Q: What does r2SCAN give for La3Mg intermetallic [I4/mmm]?
A: The heat of formation is 0.0 eV atom⁻¹.

Task: estimate the r2SCAN result for the yttrium osmium oxide Y6OsO12 [R-3].
Answer: heat of formation -3.3 eV atom⁻¹

Task: estimate the r2SCAN result for KPu2F8 [C2/m].
Answer: heat of formation -3.9 eV atom⁻¹

Task: estimate the r²SCAN+U result for the thallium nickel oxide Tl2Ni2O5 [P4/mmm].
Answer: heat of formation -0.8 eV atom⁻¹